We ran LAK on r2SCAN geometries on an In atom (bonded to 6 O; 3.57 Å from the defect) at an O vacancy (charge 0; the missing O was bonded to 1 In and 2 Ga; nearest metals In at 1.4 Å, Ga at 1.8 Å, Ga at 2.3 Å, In at 3.5 Å and In at 3.5 Å) in a-In–Ga–Zn–O with cation ratio In:Ga:Zn = 3:1:1 (remark: such values missed their lab check, which had only other elements; a learned potential made the glass; it may ionize in a larger cell) and found that its ¹¹⁵In quadrupolar coupling constant C_Q is 168 MHz.
We ran LAK on r2SCAN geometries on an In atom (bonded to 5 O; to 6 O without the defect; 3.84 Å from the defect) at interstitial H (charge -1; as a hydroxyl; nearest metals In at 2.6 Å, Ga at 2.6 Å, In at 2.6 Å, In at 2.6 Å and Ga at 2.9 Å) in a-In–Ga–Zn–O with cation ratio In:Ga:Zn = 3:2:1 (remark: such values missed their lab check, which had only other elements; a learned potential made the glass; it may ionize in a larger cell; metals trap two of the electrons, and in HSE06 such forms are almost never as stable as charge +1) and found that its ¹¹⁵In quadrupolar coupling constant C_Q is 274 MHz.
When an In atom (neighbours O at 2.08, 2.11, 2.14, 2.29, 2.38 and 2.53 Å; nearest metal In at 3.15 Å; 2.24 Å from the defect) at an O vacancy (charge +2; the missing O was bonded to 3 In; nearest metals In at 2.0 Å, In at 2.0 Å, In at 2.2 Å, In at 3.4 Å and In at 3.4 Å) in amorphous In-Zn oxide (In:Zn = 2:1) is calculated with HSE06 on r2SCAN geometries (remark: such values missed their lab check, which had only other elements; a learned potential made the glass), the ¹¹⁵In quadrupolar coupling constant C_Q is 224 MHz and the quadrupolar asymmetry parameter ηQ is 0.58.
When an In atom (bonded to 5 O and 1 H; to 6 O without the defect; 2.17 Å from the defect) at an O vacancy holding one H (charge +1; as H on metal; the missing O was bonded to 4 In; nearest metals In at 2.2 Å, In at 2.2 Å, In at 2.4 Å, In at 2.6 Å and In at 3.6 Å) in amorphous In-Ga oxide (In:Ga = 2:1) is calculated with r²SCAN (remark: such values missed their lab check, which had only other elements; a learned potential made the glass), the ¹¹⁵In quadrupolar coupling constant C_Q is 261 MHz and the quadrupolar asymmetry parameter ηQ is 0.66.
When an In atom (bonded to 5 O at 2.03 to 2.54 Å) in non-crystalline In-Zn oxide of metal composition In:Zn = 1:1 (melt-quench model no. 5, without defects) is calculated with r2SCAN with semicore states (remark: such values missed their lab check, which had only other elements; a learned potential made the glass), the ¹¹⁵In quadrupolar coupling constant C_Q is 380 MHz.
We ran HSE06 on r2SCAN geometries on an In atom (bonded to 5 O; 3.78 Å from the defect) at interstitial H (charge +1; as a hydroxyl; nearest metals Zn at 2.4 Å, Ga at 2.7 Å, Zn at 2.8 Å, Ga at 2.8 Å and Zn at 2.9 Å) in a-InGaZnO4 at a low density of 5.53 g/cm³ (remark: such values missed their lab check, which had only other elements; a learned potential made the glass) and found that its ¹¹⁵In quadrupolar coupling constant C_Q is -197 MHz.
We ran r²SCAN on an In atom (with a share of the trapped electrons; neighbours O at 2.16, 2.21, 2.25 and 2.45 Å; nearest metal In at 2.89 Å; 2.93 Å from the defect) at interstitial H (charge -1; as a hydroxyl; nearest metals Zn at 2.4 Å, Zn at 2.9 Å, In at 2.9 Å, Zn at 2.9 Å and In at 3.0 Å) in non-crystalline In-Zn oxide of metal composition In:Zn = 1:3 (remark: such values missed their lab check, which had only other elements; a learned potential made the glass; it may ionize in a larger cell; metals trap two of the electrons, and in HSE06 such forms are almost never as stable as charge +1; includes a lasting rearrangement of the glass; the sign means little, as η is near 1) and found that its ¹¹⁵In quadrupolar coupling constant C_Q is -133 MHz and its quadrupolar asymmetry parameter ηQ is 0.88.
We ran HSE06 on r2SCAN geometries on an In atom (bonded to 5 O; to 6 O without the defect; 2.25 Å from the defect) at an O vacancy (charge 0; the missing O was bonded to 1 In, 1 Ga and 1 Zn; nearest metals Ga at 1.7 Å, Zn at 1.7 Å, In at 2.2 Å, In at 3.0 Å and Zn at 3.3 Å) in a-In–Ga–Zn–O with cation ratio In:Ga:Zn = 2:1:3 (remark: such values missed their lab check, which had only other elements; a learned potential made the glass) and found that its ¹¹⁵In quadrupolar coupling constant C_Q is 197 MHz.